DFT results

bare W(110), ordered monolayer of the thiol C6H6S (R-SH → RS* + ½ H2, R = phenyl); r2SCAN+rVV10 on rev-vdW-DF2 geometries (remark: not checked against measurements; a small difference, which magnifies errors); ΔE per added molecule (3.54 → 4.04 molecules/nm², ΔE < 0 favorable) -2.4 eV; ΔE per added molecule (4.04 → 4.72 molecules/nm², ΔE < 0 favorable) -2.8 eV